Compound & Method & Net Bader charge on the adsorbate [e] & Work function change on adsorption (one adsorbate per 1.2 nm²) [eV] & Highest harmonic wavenumber of the adsorbate [cm-1] \\
\hline
CH$_{2}$CCH/Mo(111) & rev-vdW-DF2 & -1.55 & -0.08 & 3019 \\